With r²SCAN, we obtain for an In atom (bonded to 4 O and 1 H; to 5 O without the defect; 2.45 Å from the defect) at an O vacancy holding two H (charge 0; as two H on metals; the missing O was bonded to 4 In; nearest metals In at 2.1 Å, In at 2.3 Å, In at 2.3 Å, In at 2.5 Å and Zn at 3.5 Å) in amorphous InGaZnO4 of low density (5.53 g/cm³) (remark: not checked against measurements; a learned potential made the glass; the structure isn't a minimum in HSE06; with the core hole its sign may differ) an In 1s XPS binding energy shift (initial-state approximation) referenced to the mean of all In sites in the defect-free film of 0.14 eV and an initial-state In 1s core-level binding energy shift relative to the same atom in the defect-free structure of 0.34 eV.